formula, space group, method, remark, mixing energy relative to SrAgTeBr and SrAgSBr in the P4/nmm structure [meV atom⁻¹]
Sr4Ag4Te3SBr4, I4mm, PBEsol, doubtful: the cell and its end members may not have kept one structure, 1.531